Computed values

H3Li2Pd (space group Cmmm) by r2SCAN meta-GGA -> net magnetization 0.0 μ_B/atom
Ca2NiS (space group Cmcm) by r2SCAN meta-GGA -> net magnetization 0.0 μ_B/atom
BeCN2 (space group I-42d) by r2SCANh -> net magnetization 0.0 μ_B/atom
Al2LaZn10 (space group Fmmm) by r2SCAN meta-GGA -> net magnetization 0.0 μ_B/atom
Hf3In2P2 (space group R-3m) by r2SCAN meta-GGA -> net magnetization 0.0 μ_B/atom
InKMoO6Pb (space group R3) by r2SCAN meta-GGA -> net magnetization 0.0 μ_B/atom
BMo2 (space group Cmcm) by r2SCAN meta-GGA -> net magnetization 0.0 μ_B/atom
Fr2Si4O9 (space group C2/m) by r2SCAN meta-GGA -> net magnetization 0.0 μ_B/atom
AlCaNO3Si (space group Pnma) by r2SCAN meta-GGA -> net magnetization 0.0 μ_B/atom
Cs2GaP (space group P-62m) by r2SCAN meta-GGA -> net magnetization 0.0 μ_B/atom
Na16Al8Ta5Nb3O40 (space group P1) by r2SCAN meta-GGA -> net magnetization 0.0 μ_B/atom
La3O6Sn (space group R-3) by r2SCAN meta-GGA -> net magnetization 0.0 μ_B/atom
Ca7Li2S14Si4Sr4 (space group P-3m1) by r2SCAN+rVV10 -> net magnetization 0.0 μ_B/atom
KO2Ti (space group R-3m) by r2SCAN meta-GGA (remark: the magnetic order is undecided) -> net magnetization 0.0 μ_B/atom
B4Hf3Zr (space group Pmm2) by r2SCAN meta-GGA -> net magnetization 0.0 μ_B/atom
orthorhombic LaO3Ti (space group Pnma) by r2SCAN+U -> net magnetization 0.0 μ_B/atom; vs expt.: LaO3Ti (phase not stated): saturation moment per atom 0.0014 μB (4.2 K, weak ferromagnet)
Au2O10Pd7 (space group I4_1) by r2SCAN meta-GGA -> net magnetization 0.0 μ_B/atom
MgN4ScZr2 (space group I-4m2) by r2SCAN meta-GGA -> net magnetization 0.0 μ_B/atom
TiP-type AsHf by r2SCAN meta-GGA -> net magnetization 0.0 μ_B/atom
CNNb3 (space group Fddd) by r2SCAN meta-GGA -> net magnetization 0.0 μ_B/atom
PoTe2 (space group P-3m1) by optB86b-vdW -> net magnetization 0.0 μ_B/atom
InMn (space group P4/mmm) by r2SCAN meta-GGA -> net magnetization 0.0 μ_B/atom
I4Rb2Zn (space group P2_1/m) by r2SCAN+rVV10 -> net magnetization 0.0 μ_B/atom
GeSe4Sn (space group I-4) by r2SCAN+rVV10 -> net magnetization 0.0 μ_B/atom
CuGaSeTe (space group Pmm2) by r2SCAN meta-GGA -> net magnetization 0.0 μ_B/atom
NSnTi3 (space group Cmcm) by r2SCAN meta-GGA -> net magnetization 0.0 μ_B/atom
FeKS2 (space group Pbca) by r2SCAN meta-GGA -> net magnetization 0.0 μ_B/atom
SrN2 (space group I4/mmm) by r2SCAN+rVV10 -> net magnetization 0.0 μ_B/atom
Ga6La (space group P4/mmm) by r2SCAN meta-GGA -> net magnetization 0.0 μ_B/atom
K3O12Tc4 (space group P23) by r2SCAN+rVV10 (remark: the magnetic order is undecided) -> net magnetization 0.1 μ_B/atom
HfN2Sn (space group R-3m) by r2SCAN+rVV10 -> net magnetization 0.0 μ_B/atom
BaAg4Zn (space group P-6m2) by r2SCAN meta-GGA -> net magnetization 0.0 μ_B/atom